Simulation summary

| Crystal | Symmetry | System | Functional | Remark | ΔE_sub [eV] |
|---|---|---|---|---|---|
| tetragonal MnGaGe (manganese gallium germanide) | P4/nmm | Cr(Mn), 1 of 8 replaced | r2SCAN | doubtful: it includes the strain energy of another functional's geometry | -0.10 |
| tetragonal ReSTe | I4̄m2 | Ru(Re), 1 of 8 replaced | PBEsol | doubtful: the cell isn't fully relaxed | 0.66 |
| YPt6Ga | P4/mmm | Cu substituting for Pt (next to 2 Ga, 8 Pt and 2 Y), 1 in 24 | PBEsol | - | 0.33 |
| hexagonal Hf₃Ti₂Ge₃ (hafnium titanium germanide) | P6₃/mcm | Ga(Ge), 1 of 12 replaced | HSE06 | - | 0.64 |